amorphous InGaZnO4 of low density (5.24 g/cm³), Ga atom (bonded to 4 O; 3.88 Å from the defect) at interstitial H (charge -1; as H on metal; nearest metals In at 1.7 Å, Ga at 2.7 Å, Zn at 3.0 Å, Zn at 3.3 Å and Ga at 3.5 Å) / HSE06 on r2SCAN geometries (remark: such values missed their lab check; a learned potential made the glass; usually not the lowest form at this charge) / NQCC C_Q for Ga-71: -14.4 MHz